DFT results

Task: estimate the r2SCAN on HSE06 geometries result for Fe(Ga)–v(Ga) in wurtzite GaN (charge -3, spin 5/2, about C1 symmetry, nucleus: Ga with 4 N at 1.85 to 1.99 Å, 3.14 Å from the atom with the most spin) (remark: the isotropic part lacks core polarization; in a test radical the isotropic part was over 25% off the all-electron value).
Answer: gallium-69 contact hyperfine constant 22.8 MHz and anisotropic part (A∥ − a_iso)/2 of the ⁶⁹Ga hyperfine interaction 1.66 MHz